* LiHfPtAl (space group F-43m): PET-OMAD-S (machine-learned potential) longitudinal speed of sound in a polycrystal 4.633 km/s, transverse speed of sound in a polycrystal 2.527 km/s, elastic Debye temperature 337.3 K
* cubic V₇Pt (space group Im3̄m): MACE-MPA-0 (machine-learned potential) longitudinal speed of sound in a polycrystal 5.878 km/s, transverse speed of sound in a polycrystal 2.697 km/s, elastic Debye temperature 379.3 K
* cubic ErMnCo₄ (space group F4̄3m): SevenNet-0 (machine-learned potential) longitudinal speed of sound in a polycrystal 4.099 km/s, transverse speed of sound in a polycrystal 1.810 km/s, elastic Debye temperature 255.3 K
* orthorhombic Cd₃SeSTe (space group C222₁): DFT (PBEsol) longitudinal speed of sound in a polycrystal 3.577 km/s, transverse speed of sound in a polycrystal 1.660 km/s, elastic Debye temperature 181.7 K
* monoclinic ordered BaYAgSTe₁.₅Se₀.₅ (space group Cm): DFT (PBEsol) longitudinal speed of sound in a polycrystal 3.789 km/s, transverse speed of sound in a polycrystal 2.175 km/s, elastic Debye temperature 239.3 K
* monoclinic Au₃AlRh₂S₆ (space group C2/m): DFT (PBEsol) longitudinal speed of sound in a polycrystal 4.499 km/s, transverse speed of sound in a polycrystal 2.129 km/s, elastic Debye temperature 269.3 K
* triclinic ordered Ba₁.₅Ca₂.₅Cd (space group P1): DFT (PBEsol) longitudinal speed of sound in a polycrystal 2.884 km/s, transverse speed of sound in a polycrystal 1.652 km/s, elastic Debye temperature 159.9 K
* orthorhombic Ta₅Co (space group Cmmm): DFT (PBEsol) longitudinal speed of sound in a polycrystal 4.407 km/s, transverse speed of sound in a polycrystal 2.158 km/s, elastic Debye temperature 284.0 K
* tetragonal LuScZnIn (space group I4/mmm): HSE06 hybrid DFT longitudinal speed of sound in a polycrystal 4.016 km/s, transverse speed of sound in a polycrystal 2.284 km/s, elastic Debye temperature 270.2 K
* triclinic ordered AgBr₀.₅I₀.₅Cl (space group P1): rVV10 longitudinal speed of sound in a polycrystal 2.535 km/s, transverse speed of sound in a polycrystal 1.168 km/s, elastic Debye temperature 129.0 K
* orthorhombic Al₆As₅Sb (space group Pmm2): DFT (PBEsol) longitudinal speed of sound in a polycrystal 5.561 km/s, transverse speed of sound in a polycrystal 3.128 km/s, elastic Debye temperature 360.2 K
* monoclinic ordered Ga₀.₅Al₀.₅As₀.₅P₀.₂₅Sb₀.₂₅ (space group P2): PET-OMAD-S (machine-learned potential) longitudinal speed of sound in a polycrystal 5.045 km/s, transverse speed of sound in a polycrystal 2.859 km/s, elastic Debye temperature 330.2 K
* cubic PtS₂ (space group Fd3̄m): PET-OMAD-S (machine-learned potential) longitudinal speed of sound in a polycrystal 3.323 km/s, transverse speed of sound in a polycrystal 1.869 km/s, elastic Debye temperature 226.1 K
* ScPdCuNi3 (space group R3m): DFT (PBEsol) longitudinal speed of sound in a polycrystal 5.795 km/s, transverse speed of sound in a polycrystal 3.087 km/s, elastic Debye temperature 441.3 K
* triclinic BeAl₂Te₂Se₂ (space group P1): DFT (PBEsol) longitudinal speed of sound in a polycrystal 4.161 km/s, transverse speed of sound in a polycrystal 2.425 km/s, elastic Debye temperature 274.1 K
* orthorhombic V₉Ti₂Re (space group Cmmm): DFT (PBEsol) longitudinal speed of sound in a polycrystal 5.714 km/s, transverse speed of sound in a polycrystal 2.337 km/s, elastic Debye temperature 330.3 K
* monoclinic ordered Zn₀.₅Cd₀.₅O₂ (space group P2₁/c): DFT (PBEsol) longitudinal speed of sound in a polycrystal 5.745 km/s, transverse speed of sound in a polycrystal 2.828 km/s, elastic Debye temperature 426.2 K
* cubic BaSrSi (space group F4̄3m): DFT-LDA longitudinal speed of sound in a polycrystal 3.440 km/s, transverse speed of sound in a polycrystal 1.856 km/s, elastic Debye temperature 185.1 K
* monoclinic Ga₄P₃N (space group Cm): DFT (PBEsol) longitudinal speed of sound in a polycrystal 6.080 km/s, transverse speed of sound in a polycrystal 3.457 km/s, elastic Debye temperature 439.1 K
* orthorhombic La₂Ti₄Co₃Ir (space group Amm2): DFT (PBEsol) longitudinal speed of sound in a polycrystal 4.548 km/s, transverse speed of sound in a polycrystal 1.964 km/s, elastic Debye temperature 253.4 K
* cubic SrScIr₄ (space group F4̄3m): PET-OMat-S (machine-learned potential) longitudinal speed of sound in a polycrystal 4.155 km/s, transverse speed of sound in a polycrystal 1.838 km/s, elastic Debye temperature 235.1 K
* monoclinic Ba₄Tl₃InBi₃As (space group Cm): DFT (PBEsol) longitudinal speed of sound in a polycrystal 2.636 km/s, transverse speed of sound in a polycrystal 1.455 km/s, elastic Debye temperature 144.8 K
* cubic LiAg₃HfSe₄ (space group P4̄3m): SevenNet-l3i5+D3(BJ) (machine-learned potential) longitudinal speed of sound in a polycrystal 2.742 km/s, transverse speed of sound in a polycrystal 1.292 km/s, elastic Debye temperature 148.0 K
* V6PtCd (space group Pm-3): DFT (PBEsol) longitudinal speed of sound in a polycrystal 5.909 km/s, transverse speed of sound in a polycrystal 3.104 km/s, elastic Debye temperature 429.9 K
* orthorhombic ScHf₂N₃ (space group Immm): DFT (PBEsol) longitudinal speed of sound in a polycrystal 6.828 km/s, transverse speed of sound in a polycrystal 4.120 km/s, elastic Debye temperature 604.7 K
* cubic Zn₆TiO₈ (space group Fm3̄m): rigid-ion Morse (force field) longitudinal speed of sound in a polycrystal 6.548 km/s, transverse speed of sound in a polycrystal 3.740 km/s, elastic Debye temperature 576.4 K
* cubic ZrAuCuZn (space group F4̄3m): PET-OMat-S (machine-learned potential) longitudinal speed of sound in a polycrystal 3.869 km/s, transverse speed of sound in a polycrystal 1.467 km/s, elastic Debye temperature 194.1 K
* orthorhombic FrCs₃CuBr₃ (space group Amm2): DFT (PBEsol) longitudinal speed of sound in a polycrystal 2.073 km/s, transverse speed of sound in a polycrystal 1.115 km/s, elastic Debye temperature 102.5 K
* cubic Ti₃NbN₄ (space group Pm3̄m): PET-OMAD-S (machine-learned potential) longitudinal speed of sound in a polycrystal 8.809 km/s, transverse speed of sound in a polycrystal 5.053 km/s, elastic Debye temperature 785.9 K
* orthorhombic Y₂MnFe₃Al₄C₂ (space group Fmmm): DFT (PBEsol) longitudinal speed of sound in a polycrystal 7.586 km/s, transverse speed of sound in a polycrystal 4.595 km/s, elastic Debye temperature 636.0 K
* Ba2Ga3Sn (space group Pmm2): DFT (PBEsol) longitudinal speed of sound in a polycrystal 3.839 km/s, transverse speed of sound in a polycrystal 2.361 km/s, elastic Debye temperature 251.8 K
* monoclinic CoIr₃Ge₄ (space group Pm): DFT (PBEsol) longitudinal speed of sound in a polycrystal 4.492 km/s, transverse speed of sound in a polycrystal 2.157 km/s, elastic Debye temperature 294.1 K